an O vacancy near the interface of SiO2 on Si(001) (model 3), 5.6 Å into the amorphous SiO2 from interface 1, at a site bonded to 2 Si by hybrid DFT (HSE06) (remark: one site in one model; includes a wider rearrangement of the stack; not converged with the cell's size; this method missed its lab check) -> effective correlation energy U (charge +1) -2.89 eV
O_i point defect near the interface of a-Al₂O₃ on a-InGa₃Zn₂O₈, 1.9 Å into the amorphous InGa3Zn2O8 from interface 1, bonded to 2 Ga + 1 Zn at charge +1, bonded to 1 Ga + 1 In + 1 Zn at charge -2 by TASK (remark: one site in one model; the defect moves or rebonds away from this site; its depth differs with its charge; the same calculation in HSE06 missed its lab check) -> effective correlation energy U (charge 0) 0.96 eV
N on O's site near the interface of amorphous Al2O3 on amorphous InGaZnO4, 2.6 Å into the amorphous Al2O3 from interface 2, at a site bonded to 2 Al by hybrid DFT (HSE06) (remark: one site in one model; its depth differs with its charge; this method missed its lab check) -> effective correlation energy U (charge 0) 0.72 eV
interstitial H near the interface of Si3N4 on GaN(1-100), 3.4 Å into the amorphous Si3N4 from interface 2, bonded to 1 N at charge +1, bonded to 1 Si at charge -1 by HISS (remark: one site in one model; the H stays a proton, with its electrons on the stack's own atoms; not converged with the cell's size; the same calculation in HSE06 missed its lab check) -> effective correlation energy U (charge 0) -1.80 eV
intact O₂ molecule in the interstitial space of amorphous In–Ga–Zn oxide (In/Ga/Zn = 2/1/1), located by a void, where at net charge 0 it sits as triplet molecular O₂, one end forming a 2.56 Å In–O bond and the other O free of metal bonds by HISS (remark: a learned potential made the glass; not checked against measurements, and a related check on crystals missed; one site in one model) -> effective correlation energy U 0.44 eV
O interstitial near the SiO₂/4H-SiC(112̄0) interface, 3.5 Å past interface 1 into the amorphous SiO₂, for q = +1 bound to 1 O + 1 Si, for q = -2 bound to 2 Si by TASK (remark: one site in one model; the defect moves or rebonds away from this site; not converged with the cell's size; the same calculation in HSE06 missed its lab check) -> effective correlation energy U (charge 0) 3.21 eV
nitrogen vacancy (V_N) in the vicinity of the HfO₂/GaN(0001) interface, 6.2 Å into GaN from interface 2, N-polarity (0001̄) face of GaN touching HfO₂, 4 bonds to Ga by hybrid DFT (HSE06) (remark: one site in one model; this method missed its lab check) -> effective correlation energy U (charge +2) -0.15 eV, effective correlation energy U (charge +1) 2.58 eV, effective correlation energy U (charge 0) 0.01 eV
Si vacancy near the SiO₂/Si₀.₇₅Ge₀.₂₅(110) interface (Si₀.₇₅Ge₀.₂₅ strained to Si), 8.7 angstroms inside the Si₀.₇₅Ge₀.₂₅ from interface 1, at a site with 3 Ge and 1 Si bonds by DFT (r2SCAN) (remark: one site in one model; not converged with the cell's size; the same calculation in HSE06 missed its lab check) -> effective correlation energy U (charge +1) 0.16 eV, effective correlation energy U (charge 0) 0.62 eV
C interstitial near the Al₂O₃/4H-SiC(0001) interface, Δz = 4.4 Å into 4H-SiC from interface 1 (Al₂O₃ on the (0001) Si face), bonded to 1 C + 2 Si when q = +2 and to 1 C + 3 Si when q = -2 by DFT (r2SCAN) (remark: one site in one model; the same calculation in HSE06 missed its lab check) -> effective correlation energy U (charge +1) 0.60 eV, effective correlation energy U (charge 0) 0.78 eV, effective correlation energy U (charge -1) 0.40 eV
near-interface In_Hf in an a-HfO₂/a-InGa₃Zn₂O₈ stack, 6-coordinated site (all O) in amorphous HfO₂, 1.8 Å away from interface 1 by TASK (remark: one site in one model; involves a charge at which the stack's own anions bond to each other; the same calculation in HSE06 missed its lab check) -> effective correlation energy U (charge 0) -0.98 eV
W_Hf near the a-HfO₂/monolayer WSe₂ interface, 7-coordinated site (all O) in amorphous HfO₂, 5.9 Å away from interface 1 by TASK (remark: one site in one model; the same calculation in HSE06 missed its lab check) -> effective correlation energy U (charge +1) 0.08 eV
Si vacancy near the SiO₂/Si₀.₅Ge₀.₅(001) interface (Si₀.₅Ge₀.₅ strained to Si), 0.9 Å into the Si0.5Ge0.5 from interface 1, at a site bonded to 1 Ge + 2 O + 1 Si by hybrid DFT (HSE06) (remark: one site in one model; the defect moves or rebonds away from this site; not converged with the cell's size; this method missed its lab check) -> effective correlation energy U (charge -1) 1.18 eV
N vacancy near the Si₃N₄/Al₀.₂₅Ga₀.₇₅N interface, polar faces of Al₀.₂₅Ga₀.₇₅N, interface 1 (Si₃N₄ against metal-polar (0001) Al₀.₂₅Ga₀.₇₅N), 1.4 Å into Al₀.₂₅Ga₀.₇₅N, bonded to 4 Ga by TASK (remark: one site in one model; the same calculation in HSE06 missed its lab check) -> effective correlation energy U (charge +2) -0.26 eV, effective correlation energy U (charge +1) 2.86 eV, effective correlation energy U (charge 0) 0.24 eV
oxygen vacancy (V_O) in the vicinity of the Al₂SiO₅/GaN(0001) interface, 2.6 Å from the Ga-face GaN (0001) interface (interface 1) into the amorphous Al₂SiO₅, bonded to 2 Si by DFT (r2SCAN) (remark: one site in one model; a nearby site is lower; a lower state of another sort isn't counted; includes a wider rearrangement of the stack; not converged with the cell's size; a lower structure may be missing; the same calculation in HSE06 missed its lab check) -> effective correlation energy U (charge +1) -0.35 eV
interstitial O near the interface of amorphous HfO2 on amorphous Al2O3, 0.9 Å into the amorphous Al2O3 from interface 2, bonded to 2 O at charge +2, bonded to 2 Al + 2 Hf at charge -2 by HISS (remark: one site in one model; includes a wider rearrangement of the stack; the defect moves or rebonds away from this site; not converged with the cell's size; its depth differs with its charge; the same calculation in HSE06 missed its lab check) -> effective correlation energy U (charge 0) 1.73 eV
interstitial Zn near the a-SiO₂/a-InGaZnO₄ interface (model 2), within amorphous SiO₂, 0.7 Å off interface 1, attached to 4 O in charge state q = +2, to 4 O in charge state q = 0 by DFT (r2SCAN) (remark: one site in one model; includes a wider rearrangement of the stack; the same calculation in HSE06 missed its lab check) -> effective correlation energy U (charge +1) -1.37 eV
O₂ as a molecular interstitial in an amorphous oxide with cation composition In:Zn = 1:2, mean of void-adjacent sites by HSE06 (relaxed in HSE06) (remark: a learned potential made the glass; not checked against measurements, and a related check on crystals missed) -> effective correlation energy U 0.51 eV
an O vacancy near the interface of amorphous La2O3 on amorphous HfO2, 0.4 Å into the amorphous HfO2 from interface 2, at a site bonded to 3 Hf + 1 La by HISS (remark: one site in one model; not converged with the cell's size; the same calculation in HSE06 missed its lab check) -> effective correlation energy U (charge 0) 0.67 eV, effective correlation energy U (charge -1) 0.18 eV
V_O near the a-Y₂O₃/a-SiO₂ interface, 4-coordinated site (all Y) in amorphous Y₂O₃, 1.3 Å away from interface 1 by DFT (r2SCAN) (remark: one site in one model; not converged with the cell's size; a lower structure may be missing; the same calculation in HSE06 missed its lab check) -> effective correlation energy U (charge +1) 0.50 eV
an In vacancy near the interface of Al2O3 on As-terminated In0.5Ga0.5As(001), 2.3 Å into the In0.5Ga0.5As from interface 2, the lower As-terminated (001) face of In0.5Ga0.5As against Al2O3, at a site bonded to 4 As by TASK (remark: one site in one model; the defect moves or rebonds away from this site; the same calculation in HSE06 missed its lab check) -> effective correlation energy U (charge 0) 0.16 eV
Ga vacancy point defect near the junction of GaN(0001) and Al₀.₅Ga₀.₅N lattice-coherent with it in the plane, 6.2 Å into GaN from interface 1, Ga-polarity (0001) face of GaN touching Al₀.₅Ga₀.₅N, 4 bonds to N by HISS (remark: one site in one model; a broken-symmetry spin state; the same calculation in HSE06 missed its lab check) -> effective correlation energy U (charge 0) 0.53 eV
interstitial H defect in the near-interface region of an amorphous HfO₂/monolayer WS₂ stack, on the a-HfO₂ side, 5.6 Å from interface 2, bonds: 1 O at charge +1, 3 Hf at charge -1 by HISS (remark: one site in one model; the H stays a proton, with its electrons on the stack's own atoms; its depth differs with its charge; the same calculation in HSE06 missed its lab check) -> effective correlation energy U (charge 0) -4.07 eV
oxygen interstitial in a-InGaZnO₄, at a site where it rests at charge 0 as a peroxide ion, with O bonded to Ga at 2.04 Å, Zn at 2.16 Å, In at 2.27 Å, and O bonded to Ga at 2.06 Å, Ga at 2.15 Å, In at 2.42 Å by DD-PBE0 (remark: a learned potential made the glass; not checked against measurements, and a related check on crystals missed; a single hole may be bound too weakly; one site in one model; includes a lasting rearrangement of the glass; a lower form of another sort isn't counted) -> effective correlation energy U -0.94 eV
interstitial H near the interface of Al2O3 on In-terminated InP(001), 1.5 Å into the InP from interface 2, the lower cation-terminated (001) face of InP against Al2O3, bonded to 1 P at charge +1, bonded to 2 In at charge -1 by HISS (remark: one site in one model; the same calculation in HSE06 missed its lab check) -> effective correlation energy U (charge 0) -0.30 eV